Computed values

In2ZnO2Se2 (No. 5) by DFT-PBEsol -> Debye characteristic temperature from elastic data 207.2 K
Sn2AuZr (No. 123) by DFT-r2SCAN -> density 10.26 g cm⁻³, average distance from each atom to its closest neighbor 3.059 Å, lattice parameter a 4.577 Å, lattice parameter c 4.059 Å, avg. NN distance at the Sn site (12 neighbors) 3.118 Å
CoFe2 (No. 227) by DFT-PBEsol -> volume 11.0 Å³/atom
W3NbPt4 (No. 139) by DFT-HSE06 (remark: without LO-TO splitting) -> highest-frequency Γ mode without LO–TO splitting 212 cm⁻¹
Mo2ZrC (No. 65) by DFT-PBEsol -> volume 14.6 Å³/atom
NbAs (I41md) by DFT-PBEsol -> lowest zone-centre optic mode frequency (negative when imaginary) 149.8 cm⁻¹
Mg2LaSi2 (No. 139) by DFT-PBEsol -> density of states N(E) averaged over approximately E_F ± 0.2 eV 0.444 states/eV per atom, intraband plasma frequency ω_p (isotropic average) 4.763 eV, ab-plane unscreened plasma frequency 3.751 eV, c-axis unscreened plasma energy 6.319 eV, (ρλ)_avg over directions 14.32 10⁻¹⁶ Ω m², bulk resistivity × MFP, basal plane 21.61 10⁻¹⁶ Ω m²
Hf3S4Se2 (No. 156) by rVV10 -> electron band mass 0.63 m₀
InSiS3 (No. 162), biaxial ε_∥ = +1%, (0001) plane by PET-MAD-S 1.6+D3(BJ) (machine-learned potential) -> strain energy per atom 2.053 meV/atom, average of the two in-plane principal stresses (tension taken as positive) 1.500 GPa
Al2B5N6P (No. 160), under biaxial strain of +3% in the (0001) plane, other dimensions fixed by DFT-r2SCAN -> strain energy per atom 26.27 meV/atom, average of the two in-plane principal stresses (tension taken as positive) 16.58 GPa
Fe2AlSi (P4/mmm), -1.2% biaxial strain in the (100) plane by DFT (LDA) -> volume 10.3 Å³/atom
CsFrAt2 (No. 123), biaxial ε_∥ = -1.6%, (001) plane by DFT-r2SCAN (remark: without LO-TO splitting) -> highest-frequency Γ mode without LO–TO splitting 56 cm⁻¹
CuHg2GaTeS3 (P1) by DFT-HSE06 -> volume 24.2 Å³/atom
Pb3WO6 (C2/m) by DFT-PBEsol -> enthalpy of formation -1.57 eV/atom
TiMo3N4 (P-3m1) by MACE-MPA-0 (machine-learned potential) -> C44 160.4 GPa, Poisson's ratio from the Hill-averaged bulk and shear moduli 0.301, polycrystalline longitudinal elastic wave velocity v_l 8.819 km/s, transverse sound velocity v_t of the polycrystalline aggregate 4.703 km/s, Debye characteristic temperature from elastic data 727.4 K
In2Te (C2/m), -1.5% biaxial strain in the (001) plane by DFT-PBEsol -> density of states N(E) averaged over approximately E_F ± 0.2 eV 0.355 states/eV per atom, strain energy per atom 3.187 meV/atom, average of the two in-plane principal stresses (tension taken as positive) -0.981 GPa